Computed values

1. Mg6SeS5 (space group C2/m), holes: HSE06 + spin-orbit coupling highest power factor over relaxation time (300 K) 17 ×10¹⁰ W/(m K² s), highest power factor over relaxation time (600 K) 47 ×10¹⁰ W/(m K² s), highest power factor over relaxation time (900 K) 69 ×10¹⁰ W/(m K² s)
2. AlCuBr4 (space group P-42c): r2SCAN and r2SCAN+rVV10 (remark: signs depend on the cell's orientation) Pockels coefficient (r63) -1.51 pm/V, Pockels coefficient (r41) -1.45 pm/V
3. SnF3 (space group Fm-3m), electrons: HSE06 + spin-orbit coupling Seebeck coefficient at 600 K (doping 1e+18 per cm³) -616 μV/K, Seebeck coefficient at 600 K (doping 1e+19 per cm³) -418 μV/K, Seebeck coefficient at 600 K (doping 1e+20 per cm³) -226 μV/K, Seebeck coefficient at 600 K (doping 1e+21 per cm³) -76 μV/K
4. CoMg2F6 (space group R3), calculated at 600 K: r2SCAN+U lattice thermal conductivity (a) 3.1 W/(m K), lattice thermal conductivity (b) 3.1 W/(m K), lattice thermal conductivity (c) 3.0 W/(m K)
5. Cu3NaTe2 (space group R-3m), holes: r2SCAN + spin-orbit coupling (remark: The undoped crystal's own electrons and holes change the coefficient by 10 μV/K or more up to 10¹⁸ per cm³ at 600 K and up to 10¹⁹ at 900 K, and the second set's often at heavier doping and lower temperature too. Those values, of which some even have their sign reversed, hang on the gap, and on giving electrons and holes the same relaxation time. r2SCAN usually makes a gap too narrow. HSE06 gives these bands a gap of 0.79 eV) Seebeck coefficient at 300 K (doping 1e+18 per cm³) 399 μV/K, Seebeck coefficient at 300 K (doping 1e+19 per cm³) 213 μV/K, Seebeck coefficient at 300 K (doping 1e+20 per cm³) 80 μV/K, Seebeck coefficient at 300 K (doping 1e+21 per cm³) 57 μV/K
6. β-V2Mg2O7: r2SCAN highest polar longitudinal frequency 1052 cm-1
7. rock-salt PbSe (space group Fm-3m), holes: HSE06 + spin-orbit coupling highest power factor over relaxation time (300 K) 33 ×10¹⁰ W/(m K² s), highest power factor over relaxation time (600 K) 85 ×10¹⁰ W/(m K² s), highest power factor over relaxation time (900 K) 140 ×10¹⁰ W/(m K² s)
8. Nb2SnO6 (space group C2/c), calculated at 300 K: r2SCAN lattice thermal conductivity 2.4 W/(m K), isotopically pure lattice thermal conductivity 2.4 W/(m K), lattice thermal conductivity in 100 nm grains 2.0 W/(m K), lattice thermal diffusivity 0.95 mm²/s, isochoric heat capacity 2.48 MJ/(m³ K), heat capacity weighted anharmonic linewidth percent of frequency 4.1
9. orpiment (As2S3), holes: HSE06 + spin-orbit coupling Seebeck coefficient at 300 K (doping 1e+18 per cm³) 573 μV/K, Seebeck coefficient at 300 K (doping 1e+19 per cm³) 375 μV/K, Seebeck coefficient at 300 K (doping 1e+20 per cm³) 185 μV/K, Seebeck coefficient at 300 K (doping 1e+21 per cm³) 58 μV/K
10. ZrMgTeO6 (space group P-31c), calculated at 300 K: r2SCAN lattice thermal conductivity (a) 4.9 W/(m K), lattice thermal conductivity (b) 4.9 W/(m K), lattice thermal conductivity (c) 3.0 W/(m K)
11. Zr2N2Se (space group P63/mmc): r2SCAN highest mode slope 2.1 cm-1/GPa, highest mode Gruneisen parameter 0.52, least Gruneisen parameter of modes from 50 cm-1 0.52, bulk modulus 160 GPa
12. MoHfP (space group P-62m): PBEsol + spin-orbit coupling plasma energy 2.4 eV, root mean square Fermi speed 0.30 ×10⁶ m/s, coupling weighted logarithmic mean phonon energy 21 meV, coupling weighted root mean square phonon energy 26 meV, lambda times mean square phonon energy 170 meV², phonon energy below which half of lambda lies 22 meV
13. InAuSe2 (space group I-42m), electrons: r2SCAN + spin-orbit coupling highest power factor over relaxation time (with a coefficient of at least 100 microvolt per K, 300 K) 2.7 ×10¹⁰ W/(m K² s)
14. ZnBa2N2 (space group I4/mmm): r2SCAN rms displacement at 298 K (Ba, c) 0.103 Å, rms displacement at 298 K (Ba, perpendicular to c) 0.103 Å, rms displacement at 298 K (Zn, c) 0.101 Å, rms displacement at 298 K (Zn, perpendicular to c) 0.104 Å, rms displacement at 298 K (N, c) 0.108 Å, rms displacement at 298 K (N, perpendicular to c) 0.136 Å
15. CuYSrTe2S (space group Cmcm): r2SCAN + spin-orbit coupling (remark: The undoped crystal's own electrons and holes change the coefficient by 10 μV/K or more up to 10¹⁸ per cm³ at 900 K, and the second set's often at heavier doping and lower temperature too. Those values hang on the gap, and on giving electrons and holes the same relaxation time. r2SCAN usually makes a gap too narrow. HSE06 gives these bands a gap of 1.04 eV) undoped Seebeck coefficient (600 K) -54 μV/K, undoped Seebeck coefficient (900 K) -54 μV/K
16. UO3 (space group P212121), calculated at 600 K: r2SCAN cubic forces at classical thermal displacements percent of harmonic 22, four phonon percent of heat carrying phonons scattering 10, tunnelling percent of conductivity 25